Computed values

[HSEsol] Ti2VMo2 [R-3m, no. 166], (0001) surface plane, thickness t = 9.0 Å: work function = 3.43 eV
[r2SCAN+rVV10] LaNiCuGa [R3m], (11-20) surface, 10.5 Å film: work function = 3.64 eV
[GGA-PBEsol] Y5PtAu4 [P4/mmm], (101) surface, 3.5 Å film: work function = 3.58 eV
[r²SCAN] Nb6NiCu [I4/mmm, no. 139], (1 0 0) surface plane, thickness t = 9.3 Å: work function = 4.40 eV
[AM05] PdAu2 [R-3m, no. 166], (11-20) surface plane, thickness t = 8.5 Å: work function = 4.91 eV
[GGA-PBEsol] TaMo3 [Fm-3m, no. 225], (1 1 0) surface plane, thickness t = 13.4 Å: work function = 4.59 eV
[r²SCAN] MnCo4Ge6 [I-42m, no. 121], (0 0 1) surface plane, thickness t = 12.8 Å: work function = 5.13 eV
[GGA-PBEsol] Y2Mo2Ge2C, (100)-oriented slab, slab thickness of about 9 Å, indexed in the ordered cell, Mo atoms nearest the surface replaced with W: work function = 3.73 eV
[r²SCAN] Pd8AgZn2 [Immm], (001) surface, 11.9 Å film: work function = 4.94 eV
[GGA-PBEsol] Sr2CaZn9 [C2/m, no. 12], (1 0 0) surface plane, thickness t = 9.0 Å: work function = 3.04 eV
[GGA-PBEsol] BaMg, (101)-oriented slab, with a thickness of about 12 Å: work function = 2.51 eV
[optPBE-vdW] Au5CuSn6 [P-31m, no. 162], (11-20) surface plane, thickness t = 11.2 Å: work function = 4.49 eV